First-principles data

We ran HSE06 on r2SCAN+rVV10 geometries on Zr(Hf) substitutional point defect at the 180° domain wall with (010) wall plane in FE orthorhombic Pca2_1 HfO2 (with the tetragonal pattern kept and the polar layers in register, at +1% biaxial strain across the polar axis, charge 0, defect at (0, 0, 0) of the non-polar parent's cell, one defect per 53 Å² of wall) (remark: not checked against measurements) and found that its defect–domain-wall binding energy (positive = attractive) is 0.018 eV and its defect energy offset between the two domains, magnitude is 0.001 eV.

We ran r2SCAN+rVV10 on Si(Hf) substitutional point defect at the 180° domain wall with (010) wall plane in FE orthorhombic Pca2_1 HfO2 (with the tetragonal pattern reversed and the polar layers in register, which is locally Pbca, at +1% biaxial strain across the polar axis, charge 0, defect at (0, 0, 0) of the non-polar parent's cell, one defect per 53 Å² of wall) (remark: not checked against measurements) and found that its defect–domain-wall binding energy (positive = attractive) is -0.004 eV and its defect energy offset between the two domains, magnitude is 0.000 eV.

We ran LDA on r2SCAN+rVV10 geometries on substitutional N_O at the 180° domain boundary on (100) in tetragonal BaTiO3 (SrTiO3-clamped a and b axes, net charge -1 on the defect, crystal coordinates (0.5, 0.5, 0) in the non-polar parent cell, defect density on the wall 1 per 65 Å²) (remark: not checked against measurements; uncorrected for its images' field, which can attract the wall) and found that its defect–domain-wall binding energy (positive = attractive) is 0.010 eV and its defect energy offset between the two domains, magnitude is 0.001 eV.

When Sc in place of Al at the 180° domain wall on (21-30) in wurtzite AlN (an IDB* with a kink every 2½ cells, whose step moves those kinks, at -2% biaxial strain across the polar axis, charge 0, one defect per 81 Å² of wall) is calculated with PBEsol on r2SCAN+rVV10 geometries (remark: not checked against measurements), the defect–domain-wall binding energy (positive = attractive) is 0.030 eV and the defect energy offset between the two domains, magnitude is 0.000 eV.

We ran HSE06 on r2SCAN+rVV10 geometries on N(O) substitutional point defect at the 180° domain wall with (010) wall plane in FE orthorhombic Pca2_1 HfO2 (with the tetragonal pattern kept and the polar layers in register, at -1% biaxial strain across the polar axis, charge -1, defect at (0.25, 0.75, 0.25) of the non-polar parent's cell, 3-fold O site, one defect per 53 Å² of wall) (remark: not checked against measurements; the wall slides freely from some places; the wall is held partway through a step, so it depends on the defects' spacing; uncorrected for its images' field, which can attract the wall) and found that its defect–domain-wall binding energy (positive = attractive) is 0.290 eV.

We ran r2SCAN+rVV10 on a vacancy of O at the 180° domain wall on (010) in polar orthorhombic (Pca21) Hf0.5Zr0.5O2 (with the tetragonal pattern reversed and the polar layers in register, which is locally Pbca, cations ordered in planes that alternate along c, charge 0, defect at (0.25, 0.75, 0.25) of the non-polar parent's cell, 3-fold O site, one defect per 53 Å² of wall) (remark: not checked against measurements) and found that its defect–domain-wall binding energy (positive = attractive) is 0.013 eV and its defect energy offset between the two domains, magnitude is 0.000 eV.

When a pair of B and Sc atoms, each substituting for Ga, at the 180° domain wall on the (10-10) plane of wurtzite GaN (zigzag IDB*, q = 0, defect sites (0.333, 0.667, 0) and (-0.333, 0.333, -0.5) in the nonpolar parent cell, 1 defect per 99 Å²) is calculated with LDA on r2SCAN+rVV10 geometries (remark: not checked against measurements), the defect–domain-wall binding energy (positive = attractive) is 0.206 eV and the defect energy offset between the two domains, magnitude is 0.076 eV.

When a missing Pb atom at the 180° domain boundary on (100) in tetragonal PbTiO3 (SrTiO3-clamped a and b axes, net charge -2 on the defect, crystal coordinates (0, 0, 0) in the non-polar parent cell, defect density on the wall 1 per 65 Å²) is calculated with r2SCAN+rVV10 (remark: not checked against measurements; uncorrected for its images' field, which can attract the wall), the defect–domain-wall binding energy (positive = attractive) is 0.191 eV and the defect energy offset between the two domains, magnitude is 0.001 eV.

When Hf in place of Al at the 180° domain wall on (10-10) in wurtzite AlN (the zigzag inversion boundary IDB*, at -2% biaxial strain across the polar axis, charge +1, one defect per 92 Å² of wall) is calculated with PBEsol on r2SCAN+rVV10 geometries (remark: not checked against measurements; uncorrected for its images' field, which can attract the wall), the defect–domain-wall binding energy (positive = attractive) is 0.023 eV and the defect energy offset between the two domains, magnitude is 0.000 eV.

When F(O) substitutional point defect at the 180° domain wall with (010) wall plane in FE orthorhombic Pca2_1 HfO2 (Pbca-like wall, tetragonal distortion reversed, polar layers in registry, charge state +1, defect at (0.25, 0.25, 0.25) in the nonpolar parent cell, 4-fold coordinated O site, one defect per 53 Å² of wall area) is calculated with LDA on r2SCAN+rVV10 geometries (remark: not checked against measurements; uncorrected for its images' field, which can attract the wall), the defect–domain-wall binding energy (positive = attractive) is 0.000 eV and the defect energy offset between the two domains, magnitude is 0.000 eV.

We ran r2SCAN on r2SCAN+rVV10 geometries on Gd(Hf) substitutional point defect at the 180° domain wall with (010) wall plane in FE orthorhombic Pca2_1 Hf0.5Zr0.5O2 (tetragonal mode flipped at the wall with zero polar-layer shift (local Pbca stacking), (001)-layered cations, defect charge -1, located at (0, 0, 0) of the nonpolar prototype cell, areal defect density 1/(53 Å²)) (remark: not checked against measurements; uncorrected for its images' field, which can attract the wall) and found that its defect–domain-wall binding energy (positive = attractive) is 0.054 eV and its defect energy offset between the two domains, magnitude is 0.000 eV.

When Al(Hf) substitutional point defect at the 180° domain wall with (010) wall plane in FE orthorhombic Pca2_1 HfO2 (with the tetragonal pattern reversed and the polar layers in register, which is locally Pbca, at +1% biaxial strain across the polar axis, charge -1, defect at (0, 0, 0) of the non-polar parent's cell, one defect per 53 Å² of wall) is calculated with r2SCAN+rVV10 (remark: not checked against measurements; uncorrected for its images' field, which can attract the wall), the defect–domain-wall binding energy (positive = attractive) is 0.001 eV and the defect energy offset between the two domains, magnitude is 0.000 eV.

When Fe dopant on the Al sublattice at the (11-20)-plane 180° domain wall in wurtzite AlN (armchair IDB, charge state q = 0, defect coverage of 1 per 107 Å² of domain wall) is calculated with HSE06 on r2SCAN+rVV10 geometries (remark: not checked against measurements), the defect–domain-wall binding energy (positive = attractive) is 0.005 eV and the defect energy offset between the two domains, magnitude is 0.000 eV.